| Compound | Space group | Case | Method | Result | experiment |
|---|---|---|---|---|---|
| N5Ti4Zr | Immm, orthorhombic | (001) face, 22.7 Å film | DFT-r2SCAN | density of states within about 0.2 eV of the Fermi level 0.422 states/eV per atom | - |
| SiZr | P6_3/mmc, hexagonal | - | DFT-PBEsol | lattice constant a 3.692 Å; lattice constant c 6.807 Å; density 4.930 g/cm³; mean distance to the nearest neighbour 2.728 Å; shortest distance between two atoms 2.728 Å | SiZr (B27, Pnma): density = 5.69 g/cm³ (calculated from X-ray cell) |
| Ga6N8SiZn | P-42m, tetragonal | neutral V_N (next to 3 Ga and 1 Si), 32-atom cell, from the pure elements | SevenNet-0 (machine-learned potential) | formation energy 4.34 eV | - |
| Hf2S3Se3Zr | Cm, monoclinic | ultrathin sheet, 1 layer | HSE06@PBE | computed smallest direct gap 1.722 eV | - |
| F6Li2Pt | P4_2/mnm, tetragonal | (001) face, 18.3 Å film | DFT-PBEsol | computed band gap 2.32 eV | - |
| MoNbSi8Ti4W2 | Amm2, orthorhombic | - | PET-OMAD-S (machine-learned potential) | transverse speed of sound in a polycrystal 3.190 km/s; elastic Debye temperature 435.6 K | - |
| CSn | - | ultrathin sheet | DFT-PBE | mean in-plane Young's modulus of the sheet 99.18 N/m | - |
| Pb4SnSe5 | I4/mmm | (100) surface, 8.6 Å film | DFT-PBEsol | computed band gap 0.73 eV | - |
| HoN | Fm-3m | - | DFT-PBE | mean Fermi velocity 0.877 10⁵ m/s; largest spin moment on one atom 3.948 μB | ordered moment = 8.9 μB (rock salt, for Ho) |
| Ge2Si3Sn | P3m1, trigonal | - | PET-OMat-S (machine-learned potential) | elastic constant C44 38.75 GPa; Poisson's ratio (Hill average) 0.222; Vickers hardness (empirical estimate) 6.466 GPa; longitudinal speed of sound in a polycrystal 5.451 km/s; transverse speed of sound in a polycrystal 3.257 km/s; elastic Debye temperature 372.7 K | - |
| Br3Ge2I | - | ultrathin sheet | DFT-r2SCAN | electron affinity 3.89 eV | - |
| ZnAl2S4 | I-4 | - | DFT (LDA) | computed widest gap near the Fermi level 2.995 eV; computed gap between filled and empty levels 2.995 eV | ZnAl2S4 (spinel, Fd-3m): band gap = 3.42 eV |